We ran r2SCAN+rVV10 on KCuPuSeS2 (P21/m) and found that its DOS at the Fermi level is 0.46 per eV per atom.